Simulation summary

With r2SCAN meta-GGA, we obtain for Sc2In2S [R-3m] (-0.5% uniaxial strain along [11-20]) a DOS within ~0.2 eV of E_F of 0.611 states/eV per atom, a ΔE vs. the undeformed cell of 0.144 meV atom⁻¹ and a longitudinal stress in uniaxial tension (+) or compression (−) of -0.391 GPa.